Computed values

With r2SCAN meta-GGA, we obtain for Ba1 O5 Zn4 [I4/mcm] a total magnetic moment per atom of 0.00 Bohr magnetons per atom.
With r²SCAN+U, we obtain for Cu1 O1 [Pbam] a total magnetic moment per atom of 0.00 Bohr magnetons per atom.
Calculations on chalcopyrite LiInSe2 with HSE06 hybrid DFT yield a total magnetic moment per atom of 0.00 Bohr magnetons per atom.
With r²SCAN+U+rVV10, we obtain for Bi2NiO5 [Cc] a total magnetic moment per atom of 0.00 Bohr magnetons per atom.
With r²SCAN+rVV10, we obtain for Al2 S6 Ta1 Zn1 [I4_1md] a total magnetic moment per atom of 0.00 Bohr magnetons per atom.
With r2SCAN meta-GGA, we obtain for Ag4 Ga1 O6 V1 [Pmn2_1] a total magnetic moment per atom of 0.00 Bohr magnetons per atom.
Calculations on Fe1 Li2 Mg1 O4 [C222_1] with r²SCAN+U (remark: the magnetic order is undecided) yield a total magnetic moment per atom of 0.50 Bohr magnetons per atom.
Calculations on Co1 Ga2 O5 [Pnnm] with r²SCAN+U yield a total magnetic moment per atom of 0.00 Bohr magnetons per atom.
With r2SCAN meta-GGA, we obtain for I6 O1 Si2 [R-3] a total magnetic moment per atom of 0.00 Bohr magnetons per atom.
With r2SCAN meta-GGA, we obtain for AuGeN [Pca21] a total magnetic moment per atom of 0.00 Bohr magnetons per atom.
With r²SCAN+U, we obtain for Co2 Mn1 O6 Si1 [Pna2_1] a total magnetic moment per atom of 0.00 Bohr magnetons per atom.
Calculations on Si5 Sn1 [Cmce] with r2SCAN meta-GGA yield a total magnetic moment per atom of 0.00 Bohr magnetons per atom.
Calculations on Cr1 Ga3 Hf4 N1 [P-31m] with r2SCAN meta-GGA yield a total magnetic moment per atom of 0.00 Bohr magnetons per atom.
Calculations on Be2 C1 [P6_3mc] with r²SCANh yield a total magnetic moment per atom of 0.00 Bohr magnetons per atom.
Calculations on La2 O6 Pd1 Si1 [Pmma] with r2SCAN meta-GGA yield a total magnetic moment per atom of 0.00 Bohr magnetons per atom.
Calculations on B1 Ir2 Sc6 [P2_1/c] with r2SCAN meta-GGA yield a total magnetic moment per atom of 0.00 Bohr magnetons per atom.
With r2SCAN meta-GGA, we obtain for Cu1 Hf2 O5 [P-6m2] a total magnetic moment per atom of 0.00 Bohr magnetons per atom.
With r²SCAN+U, we obtain for Fe1 O4 Rb1 Si1 [P6_3] a total magnetic moment per atom of 0.00 Bohr magnetons per atom.
With r2SCAN meta-GGA, we obtain for Co1 La10 Ni1 Sb11 Th1 [P1] (remark: the magnetic order is undecided) a total magnetic moment per atom of 0.00 Bohr magnetons per atom.
Calculations on C3 Sr1 [P6_3/mmc] with r²SCAN+rVV10 yield a total magnetic moment per atom of 0.00 Bohr magnetons per atom.
Calculations on NiIn2GaO6 [P-6m2] with r2SCAN meta-GGA yield a total magnetic moment per atom of 0.00 Bohr magnetons per atom.
Calculations on Fe3 Nb2 Si1 [P6_3/mmc] with r2SCAN meta-GGA yield a total magnetic moment per atom of 0.00 Bohr magnetons per atom.
With r2SCAN meta-GGA, we obtain for Fe2 Pd1 Sn1 [P3m1] (remark: the magnetic order is undecided) a total magnetic moment per atom of 1.34 Bohr magnetons per atom.
With GGA-PBEsol, we obtain for Fe3CuAl4 [I4/mmm] a total magnetic moment per atom of 0.09 Bohr magnetons per atom.
With r²SCAN+rVV10, we obtain for Bi2 Si1 Ta3 [P1] a total magnetic moment per atom of 0.00 Bohr magnetons per atom.
Calculations on Hg2ZnS3 [Cc] with r²SCAN+rVV10 yield a total magnetic moment per atom of 0.00 Bohr magnetons per atom.
Calculations on BiGaO2(CO3) [P212121] with r²SCAN+rVV10 yield a total magnetic moment per atom of 0.00 Bohr magnetons per atom.
Calculations on As3 Sc3 Sr1 [C2/m] with r2SCAN meta-GGA (remark: the magnetic order is undecided) yield a total magnetic moment per atom of 0.04 Bohr magnetons per atom.
With r2SCAN meta-GGA, we obtain for Na2CoRh4B4 [Fmmm] a total magnetic moment per atom of 0.00 Bohr magnetons per atom.
Calculations on Cs3K2Al3TiF18 [Cm] with r2SCAN meta-GGA yield a total magnetic moment per atom of 0.00 Bohr magnetons per atom.
Calculations on B1 Co9 [Cmcm] with r2SCAN meta-GGA (remark: the magnetic order is undecided) yield a total magnetic moment per atom of 1.63 Bohr magnetons per atom.
Calculations on Ge1 O5 Zn3 [P-1] with r2SCAN meta-GGA yield a total magnetic moment per atom of 0.00 Bohr magnetons per atom.